Q: What does DFT (r2SCAN) give for SrSm2Al2O7 in I4/mmm (at T = 600 K)?
A: The median free path (heat carriers) is 3.5 nm, the median speed (heat carriers) is 3.5 km/s and the median lifetime (heat carriers) is 1.4 ps.

Q: What does DFT (r2SCAN) give for gamma0-Li2MgSiO4 (at T = 600 K)?
A: The median free path (heat carriers) is 21 nm, the median speed (heat carriers) is 4.2 km/s and the median lifetime (heat carriers) is 4.8 ps.

Task: estimate the r2SCAN+rVV10 result for ordered Mg0.5Zn0.5Se in Pmn21 (at T = 300 K).
Answer: median free path (heat carriers) 110 nm, median speed (heat carriers) 2.2 km/s and median lifetime (heat carriers) 47 ps

Task: estimate the r2SCAN+rVV10 result for Mg2HgTe3 in Cc (at T = 300 K).
Answer: median free path (heat carriers) 75 nm, median speed (heat carriers) 1.5 km/s and median lifetime (heat carriers) 42 ps

Task: estimate the r2SCAN+rVV10 result for Bi3InS6 in R3m (at T = 300 K).
Answer: median free path (heat carriers) 18 nm, median speed (heat carriers) 1.7 km/s and median lifetime (heat carriers) 8.9 ps

Task: estimate the DFT (r2SCAN) result for Co4N in Pm-3m (at 300 K).
Answer: median free path (heat carriers) 10 nm, median speed (heat carriers) 3.0 km/s and median lifetime (heat carriers) 4.1 ps

Task: estimate the DFT (r2SCAN) result for B2 RuSi (at T = 300 K).
Answer: median free path (heat carriers) 16 nm, median speed (heat carriers) 3.7 km/s and median lifetime (heat carriers) 4.9 ps

Task: estimate the r2SCAN+U result for eveite (Mn2(AsO4)(OH)) (at T = 300 K).
Answer: median free path (heat carriers) 21 nm, median speed (heat carriers) 2.5 km/s and median lifetime (heat carriers) 7.4 ps

Task: estimate the r2SCAN+U result for K2LiMnO4 in C2/m (at T = 300 K).
Answer: median free path (heat carriers) 6.1 nm, median speed (heat carriers) 2.4 km/s and median lifetime (heat carriers) 2.2 ps

Task: estimate the DFT (r2SCAN) result for KCuPO4 in Cmce (at 600 K).
Answer: median free path (heat carriers) 7.4 nm, median speed (heat carriers) 2.4 km/s and median lifetime (heat carriers) 2.4 ps

Task: estimate the r2SCAN+rVV10 result for Tl2CdSnTe4 in I-42m (at T = 300 K).
Answer: median free path (heat carriers) 4.1 nm, median speed (heat carriers) 1.2 km/s and median lifetime (heat carriers) 4.2 ps

Task: estimate the r2SCAN+rVV10 result for Ca2P2Se6 in R-3 (at T = 600 K).
Answer: median free path (heat carriers) 13 nm, median speed (heat carriers) 1.8 km/s and median lifetime (heat carriers) 6.1 ps

Task: estimate the DFT (r2SCAN) result for herderite (CaBe(PO4)F) (at T = 300 K).
Answer: median free path (heat carriers) 17 nm, median speed (heat carriers) 3.7 km/s and median lifetime (heat carriers) 4.5 ps

Q: What does DFT (r2SCAN) give for monoclinic wolframite-type CuWO4 in P2/c (at T = 600 K)?
A: The median free path (heat carriers) is 9.8 nm, the median speed (heat carriers) is 2.6 km/s and the median lifetime (heat carriers) is 3.6 ps.

Task: estimate the DFT (r2SCAN) result for CaMg5P4 in P-3m1 (at 600 K).
Answer: median free path (heat carriers) 5.8 nm, median speed (heat carriers) 3.9 km/s and median lifetime (heat carriers) 1.4 ps

Q: What does DFT (r2SCAN) give for AgCu2TaS4 in P-42m (at T = 300 K)?
A: The median free path (heat carriers) is 130 nm, the median speed (heat carriers) is 1.8 km/s and the median lifetime (heat carriers) is 54 ps.

Task: estimate the DFT (r2SCAN) result for BaRhRuO6 in P312 (at T = 300 K).
Answer: median free path (heat carriers) 14 nm, median speed (heat carriers) 2.6 km/s and median lifetime (heat carriers) 7.0 ps

Task: estimate the DFT (r2SCAN) result for Na2O2 in P-62m (at T = 300 K).
Answer: median free path (heat carriers) 10 nm, median speed (heat carriers) 3.4 km/s and median lifetime (heat carriers) 2.7 ps

Q: What does r2SCAN+rVV10 give for Ag3TaTe4 in P-43m (at T = 300 K)?
A: The median free path (heat carriers) is 88 nm, the median speed (heat carriers) is 1.1 km/s and the median lifetime (heat carriers) is 66 ps.

Task: estimate the r2SCAN+rVV10 result for SnS2 in R-3m (at T = 600 K).
Answer: median free path (heat carriers) 23 nm, median speed (heat carriers) 3.0 km/s and median lifetime (heat carriers) 7.0 ps

Task: estimate the DFT (r2SCAN) result for CuCoSnS4 in Imma (at T = 600 K).
Answer: median free path (heat carriers) 57 nm, median speed (heat carriers) 2.9 km/s and median lifetime (heat carriers) 17 ps

Task: estimate the DFT (r2SCAN) result for Er3CuGeS7 in P63 (at 300 K).
Answer: median free path (heat carriers) 37 nm, median speed (heat carriers) 2.2 km/s and median lifetime (heat carriers) 14 ps

Q: What does r2SCAN+rVV10 give for NbSe2Cl2 in P-1 (at 600 K)?
A: The median free path (heat carriers) is 26 nm, the median speed (heat carriers) is 2.5 km/s and the median lifetime (heat carriers) is 8.8 ps.

Task: estimate the DFT (r2SCAN) result for NbAu2 in P6/mmm (at T = 600 K) (remark: These force constants put the top of the spectrum at 198 cm⁻¹, where frozen waves give 189, so the fit is doubtful).
Answer: median free path (heat carriers) 8.7 nm, median speed (heat carriers) 2.5 km/s and median lifetime (heat carriers) 3.3 ps

Q: What does DFT (r2SCAN) give for B20 NiSi (at T = 300 K)?
A: The median free path (heat carriers) is 9.6 nm, the median speed (heat carriers) is 2.9 km/s and the median lifetime (heat carriers) is 3.2 ps.

Q: What does DFT (r2SCAN) give for delafossite CuScO2 in R-3m (at 600 K)?
A: The median free path (heat carriers) is 25 nm, the median speed (heat carriers) is 4.0 km/s and the median lifetime (heat carriers) is 7.4 ps.

Q: What does DFT (r2SCAN) give for NaTmS2 in R-3m (at T = 300 K)?
A: The median free path (heat carriers) is 20 nm, the median speed (heat carriers) is 2.3 km/s and the median lifetime (heat carriers) is 9.4 ps.

Task: estimate the r2SCAN+rVV10 result for RbPSeS2 in Immm (at T = 300 K).
Answer: median free path (heat carriers) 6.8 nm, median speed (heat carriers) 1.9 km/s and median lifetime (heat carriers) 3.5 ps

Q: What does r2SCAN+rVV10 give for ordered Mg0.5Zn0.5Te in Pmn21 (at T = 300 K)?
A: The median free path (heat carriers) is 180 nm, the median speed (heat carriers) is 1.8 km/s and the median lifetime (heat carriers) is 100 ps.

Task: estimate the r2SCAN+rVV10 result for Cs2GeSe4 in C2/m (at T = 300 K).
Answer: median free path (heat carriers) 11 nm, median speed (heat carriers) 1.3 km/s and median lifetime (heat carriers) 6.7 ps

Q: What does r2SCAN+U give for BiFeO4 in I41md (at T = 300 K)?
A: The median free path (heat carriers) is 48 nm, the median speed (heat carriers) is 2.8 km/s and the median lifetime (heat carriers) is 15 ps.

Task: estimate the DFT (r2SCAN) result for CoAsS in Pmn21 (at T = 600 K).
Answer: median free path (heat carriers) 43 nm, median speed (heat carriers) 3.5 km/s and median lifetime (heat carriers) 11 ps